DFT results

Compound  Symmetry  Theory  Calculated bandgap energy [eV]  observed
LaCuSeS  P21/c  HSE06  1.64  -
NaGaC₂O₆  #148  HSE06  5.93  -
LiBeSO₄F  #9  HSE06  8.77  -
PtSbSe  #198  r²SCAN  0.00  -
magnesium hexafluorostannate (MgSnF₆)  #148  HSE06  7.83  -
Hf3Ni3SbAs3  R3c  HSE06  0.81  -
ZrCuCsTe₃  #63  HSE06  0.20  -
Al₂MgLi₂Te₅  #20  r²SCAN  2.86  -
Zn3VSiN5  P21  HSE06  2.92  -
Rb₃SbBrCl₅  #1  HSE06  4.06  -
C₄O₂S₄  #14  HSE06+D3  2.31  -
CsGeI3  R3m  PBE  1.09  band gap = 1.6 eV